r2SCAN+rVV10 with PBEsol's Born charges and ε∞ run on perovskite SrTiO3, (110) film clamped to the lattice of BaSnO3, space group Cc, pseudocubic axes a ≤ b, single domain at 0 K and fixed strain (remark: this method missed its lab check; the cell is polar, so this may be a frozen ferroelectric's response; omits the quantum motion that keeps real SrTiO3 non-polar) finished: smallest principal component of the static permittivity tensor = 23.5, intermediate principal static relative permittivity = 39.1, max. principal static k-value = 68.9
r2SCAN run on interstitial H near the interface of amorphous HfO2 on amorphous InGaZnO4, 5.8 Å into the amorphous InGaZnO4 from interface 1, bonded to 1 O at charge +1, bonded to 1 Ga + 1 In + 1 Zn at charge -1, Fermi level at the VBM of amorphous InGaZnO4, against H2 molecules (remark: one site in one model; not checked against measurements) finished: defect formation energy in charge state +1 = -2.17 eV, defect formation energy in charge state -1 = 2.82 eV
a collision-limit estimate on r2SCAN-D4//PBE0-D3(BJ) run on gas-phase reaction [In(SiH3)3]2 → 2 In(SiH3)3 (remark: not checked against measurements) finished: log10 of the upper limit to the high-pressure-limit rate constant (s⁻¹) at 200 °C = 10.2, log10 of the upper limit to the high-pressure-limit rate constant (s⁻¹) at 300 °C = 11.7, log10 of the upper limit to the high-pressure-limit rate constant (s⁻¹) at 400 °C = 12.8
LDA run on a bilayer of MoSSe (S-Mo-Se from the bottom) on WSe2 in AbA BcB stacking, sites lettered from the bottom, anions in capitals, strained to a common lattice (remark: not checked against measurements) finished: calculated band gap = 0.8 eV
transition-state theory on r2SCAN+rVV10 run on SiO2 in the amorphous state, reaction Si-O + H2 → Si-H + H-O of one molecule with one Si-O bond, at a typical Si–O–Si linkage of 139°, breaking bond 1.62 Å, target Si bonded to 4 O, leaving O to 2 Si (remark: not checked against measurements; a learned potential made the glass; the highest of 2 saddles; no tunnelling or back reaction) finished: pre-exponential factor including the ZPE term at 25 °C (log10 of the value in s⁻¹) = 11.1, base-10 logarithm of the unimolecular rate constant in s⁻¹ for reaction of the pre-reactive complex at 400 °C = -9.6, decadic logarithm of the rate in s⁻¹, normalised per bond, with the dissolved molecules in equilibrium with 1 bar of gas at 400 °C = -14.4, pre-exponential factor including the ZPE term at 400 °C (log10 of the value in s⁻¹) = 11.2, base-10 logarithm of the unimolecular rate constant in s⁻¹ for reaction of the pre-reactive complex at 900 °C = -0.9, decadic logarithm of the rate in s⁻¹, normalised per bond, with the dissolved molecules in equilibrium with 1 bar of gas at 900 °C = -5.4
RPBE run on GB diffusion of S in the Σ5 (210)[001] symmetric tilt GB of fcc Ag (remark: the same calculation in r2SCAN missed its lab check) finished: sulfur interstitial or interstitialcy migration barrier in the [1-20] direction = 0.26 eV
RPBE on r2SCAN geometries run on MoSi2 (I4/mmm), W on Si's site (remark: not checked against measurements; may not be converged with the cell's size) finished: W impurity formation energy, referenced to bulk W and bulk Si = 3.46 eV
PBE0-D3(BJ)//ωB97X-D3(BJ) run on gas-phase dissociative electron attachment e⁻ + MoMeF4 → MoMeF3 + F⁻ (remark: not checked against measurements) finished: E_th (thermochemical, 0 K) = 0.78 eV
RPBE on r2SCAN geometries run on CuAl2 (I4/mcm), dissolved Pt, rich limits set by the pure elements or spontaneous vacancies, ignoring other compounds (remark: the same calculation in r2SCAN missed its lab check; this route is in doubt) finished: equilibrium E_a for Al-vacancy-assisted diffusion from the ground-state site, Cu-rich = 2.28 eV, equilibrium E_a for Al-vacancy-assisted diffusion from the ground-state site, Al-rich = 3.18 eV
r2SCAN with HSE06 band edges run on beta-Si3N4 (P63/m), interstitial Ag (remark: a lower state may be missing; a charge may not be stable) finished: ZPL position for hole capture by a center of charge 0 = 4.46 eV, relaxation energy for hole capture in charge state 0 = 0.87 eV, average phonon energy for hole capture in charge state 0 = 78 meV, lower limit of the Huang-Rhys parameter for hole capture at q = 0 = 11.3, classical energy barrier for hole capture by multiphonon emission at charge 0 = 3.68 eV, FWHM at 300 K of the luminescence from hole capture by a centre of charge 0 = 0.64 eV
LAK on r2SCAN geometries run on amorphous InGaZnO4 of low density (5.24 g/cm³), O atom (bonded to 1 In, 1 Ga and 2 Zn; 3.69 Å from the defect) at interstitial H (charge -1; as a hydroxyl; nearest metals In at 2.6 Å, In at 2.6 Å, Ga at 2.7 Å, Ga at 2.8 Å and In at 2.8 Å) (remark: such values missed their lab check; a learned potential made the glass; metals trap two of the electrons, and in HSE06 such forms are almost never as stable as charge +1) finished: ¹⁷O QCC (C_Q) = -2.04 MHz
detailed balance with unit sticking on rev-vdW-DF2 run on HN(CH3)2 adsorbed on Si-terminated Mo5Si3(110) (remark: this method missed its lab check on binding energies) finished: desorption rate constant at 200 °C, log10(k/s⁻¹) = 6.5, desorption rate constant at 300 °C, log10(k/s⁻¹) = 8.4, desorption rate constant at 400 °C, log10(k/s⁻¹) = 9.6